Computed values

r²SCAN+rVV10//rev-vdW-DF2 predicts that adsorbed OH on Ir(111) with preadsorbed O at 7.8 atoms/nm² (1.03 nm² surface supercell) (remark: the same calculation in rev-vdW-DF2 missed its lab check on clean surfaces) has a formation energy (against H2O(g) and H2(g)) of 0.54 eV and a change in adsorption energy from the clean surface (positive if weaker) of 0.44 eV. DFT (r2SCAN) predicts that F on O's site in amorphous InGaZnO4 of low density (5.24 g/cm³) (at an O site originally bonded to Zn at 2.00 Å, In at 2.04 Å, In at 2.05 Å, Fermi level at the conduction band minimum, against ½F2 and ½O2) (remark: a learned potential made the glass; not checked against measurements; one site in one model) has a formation energy (charge +1) of -1.34 eV. rev-vdW-DF2 gives COOH on CO/Ru(0001) at a precoverage of 9.8 CO/nm² (1.02 nm² surface supercell) (remark: this method missed its lab check on clean surfaces) a formation energy (against H2O(g), CH4(g) and H2(g)) of 1.25 eV and a change in adsorption energy from the clean surface (positive if weaker) of 0.23 eV. rev-vdW-DF2 predicts that AlBr2 adsorbed on Mo(110) (remark: this method missed its lab check; some starts fell apart, so it may be short-lived) has a formation energy (against Al(s), HBr(g) and H2(g)) of -3.92 eV. r²SCAN+rVV10//rev-vdW-DF2 gives WF adsorbed on W(110) (remark: the same calculation in rev-vdW-DF2 missed its lab check) a formation energy (against W(s), HF(g) and H2(g)) of -0.63 eV. rev-vdW-DF2 predicts that SiHI2 adsorbed on the silicon-terminated (112) face of tetragonal MoSi2 already covered with 12.1 oxygen atoms per square nanometer (1.24 nm² surface supercell) (remark: this method missed its lab check on clean surfaces; the surface itself rearranges; the layer has a lower arrangement that the search missed; may include a further rebuilding of the surface) has a formation energy (against HI(g), SiH4(g) and H2(g)) of -2.09 eV. hybrid DFT (HSE06) gives O vacancy in the vicinity of the a-InGaZnO4/a-SiO2 interface (layer: amorphous SiO2, distance from interface 2: 5.6 Å, bonded atoms: 2 Si, Fermi level: VBM of a-InGaZnO4, reference: O2 molecules) (remark: one site in one model; not checked against measurements) a formation energy (charge +1) of 4.12 eV and a formation energy (charge 0) of 4.76 eV. RPBE//rev-vdW-DF2 predicts that SiH3SiH adsorbed on Si-terminated CoSi2(111) (remark: the same calculation in rev-vdW-DF2 missed its lab check) has a formation energy (against SiH4(g) and H2(g)) of -0.35 eV.